Simulation summary

r²SCAN+rVV10 run on fluorinated wurtzite ZnO (10-10) surface with an F coverage of 11.9 nm⁻², reaction Zn(tfac)* + F* + Htfac(g) → Zn(tfac)2* + HF(g) (tfac = trifluoroacetylacetonate) at a top Zn atom (originally bonded to 4 F and 1 O), 1.34 nm^2 surface supercell (remark: not checked against measurements; the surface is metastable, as it has a lower form) finished: ΔE of ligand uptake = -0.52 eV
ωB97M-V//r²SCAN+rVV10 run on amorphous Al2O3 surface with an F coverage of 7.2 nm⁻², reaction AlCl* + F* + SiCl4(g) → AlCl2* + SiFCl3(g) at a top Al atom (originally bonded to 2 O and 2 F), 1.11 nm^2 surface supercell (remark: not checked against measurements; a state may be metastable; one patch of a glass that a learned potential made; the surface is metastable, as it has a lower form) finished: ΔE of ligand uptake = -0.16 eV
r²SCAN+rVV10 run on (100) HfF4, reaction Hf(hfac)2* + F* + Hhfac(g) → Hf(hfac)3* + HF(g) at a top Hf atom (originally bonded to 6 F), 1.52 nm^2 surface supercell (remark: not checked against measurements; a state may be metastable; crowded by its periodic images) finished: ΔE of ligand uptake = 0.34 eV
HSE06-D3(BJ)//r²SCAN+rVV10 run on rutile SnO2(110) fluorinated to a coverage of 9.3 F atoms/nm², reaction Sn(acac)* + F* + Sn(acac)2(g) → Sn(acac)2* + SnF(acac)(g) at a top Sn atom (originally bonded to 5 O and 1 F), 1.29 nm^2 surface supercell (remark: not checked against measurements; a state may be metastable; sensitive to the slab's thickness) finished: ΔE of ligand uptake = 0.76 eV
rev-vdW-DF2//r²SCAN+rVV10 run on amorphous AlF3, reaction Al* + F* + Hhfac(g) → Al(hfac)* + HF(g) at a top Al atom (originally bonded to 5 F), 1.39 nm^2 surface supercell (remark: not checked against measurements; one site of one small amorphous model) finished: ΔE of ligand uptake = -0.27 eV
RPBE//r²SCAN+rVV10 run on surface-fluorinated bixbyite In2O3(111) (F coverage: 3.4 atoms/nm²), reaction In(acac)* + F* + Sn(acac)2(g) → In(acac)2* + SnF(acac)(g) at a top In atom (originally bonded to 3 O and 3 F), 1.78 nm^2 surface supercell (remark: not checked against measurements; a state may be metastable) finished: ΔE of ligand uptake = 1.01 eV
rev-vdW-DF2//r²SCAN+rVV10 run on sixfold-coordinated site on GaF3(01-12), reaction Ga(CH3)* + F* + Al(CH3)3(g) → Ga(CH3)2* + AlF(CH3)2(g) at a top Ga atom (originally bonded to 6 F), 2.01 nm^2 surface supercell (remark: not checked against measurements; a state may be metastable) finished: ΔE of ligand uptake = -0.49 eV
HSE06-D3(BJ)//r²SCAN+rVV10 run on (110) NiF2, reaction Ni* + F* + Hacac(g) → Ni(acac)* + HF(g) at a top Ni atom (originally bonded to 5 F), 1.20 nm^2 surface supercell (remark: not checked against measurements) finished: ΔE of ligand uptake = -0.63 eV
r²SCAN+rVV10 run on (110) ZnF2, reaction Zn* + F* + H(Me2amd)(g) → Zn(Me2amd)* + HF(g) (Me2amd = N,N'-dimethylacetamidinate) at a top Zn atom (originally bonded to 5 F), 1.65 nm^2 surface supercell (remark: not checked against measurements) finished: ΔE of ligand uptake = -0.28 eV
r²SCAN+rVV10 run on (0001) LaF3, reaction La* + F* + Ga(NMe2)3(g) → La(NMe2)* + GaF(NMe2)2(g) at a top La atom (originally bonded to 9 F), 1.33 nm^2 surface supercell (remark: not checked against measurements) finished: ΔE of ligand uptake = 1.08 eV
RPBE//r²SCAN+rVV10 run on fluorinated β-Ga2O3(010) with 11.6×10¹⁴ F/cm², reaction Ga(OiPr)* + F* + iPrOH(g) → Ga(OiPr)2* + HF(g) at a top Ga atom (originally bonded to 3 F and 2 O), 1.37 nm^2 surface supercell (remark: not checked against measurements; a state may be metastable; the surface is metastable, as it has a lower form) finished: ΔE of ligand uptake = 0.67 eV
HSE06-D3(BJ)//r²SCAN+rVV10 run on β-Si3N4(0001) surface terminated with 6.0 F and 6.0 NH per nm², reaction Si* + F* + SiCl4(g) → SiCl* + SiFCl3(g) at a top Si atom (originally bonded to 3 N and 1 F), 1.50 nm^2 surface supercell (remark: not checked against measurements) finished: ΔE of ligand uptake = 0.05 eV
rev-vdW-DF2//r²SCAN+rVV10 run on NiCl2 (10-14) with one NiCl2 unit added, reaction Ni(PMe3)* + PMe3(g) → Ni(PMe3)2* at the added Ni atom (originally bonded to 4 Cl), 1.44 nm^2 surface supercell (remark: not checked against measurements; another spin state is close in energy) finished: ΔE of ligand uptake = -1.86 eV
r²SCAN+rVV10 run on (001) SnF4, reaction Sn(CH3)3* + F* + CH4(g) → Sn(CH3)4* + HF(g) at a top Sn atom (originally bonded to 6 F), 1.65 nm^2 surface supercell (remark: not checked against measurements; a state is an ion pair, not a neutral adsorbed molecule; a state may be metastable) finished: ΔE of ligand uptake = 1.41 eV
HSE06-D3(BJ)//r²SCAN+rVV10 run on F-terminated m-ZrO2(-111) (18.0 F nm⁻²), reaction ZrH2* + F* + SiH4(g) → ZrH3* + SiH3F(g) at a top Zr atom (originally bonded to already come out onto the surface, 6.4 Å from its site, and has 6 F), restructured surface, 1.33 nm² supercell (remark: not checked against measurements; includes a rearrangement of the surface; the surface has many rebuilt forms, and lower ones may exist; the surface is metastable, as it has a lower form) finished: ΔE of ligand uptake = 0.39 eV
RPBE//r²SCAN+rVV10 run on (110)-oriented rutile TiO2 with a bare surface, reaction Ti* + H(Me2amd)(g) → Ti(Me2amd)* + H* (on O) (Me2amd = N,N'-dimethylacetamidinate) at a top Ti atom (originally bonded to 5 O), 1.15 nm^2 surface supercell (remark: not checked against measurements; sensitive to the slab's thickness) finished: ΔE of ligand uptake = -0.31 eV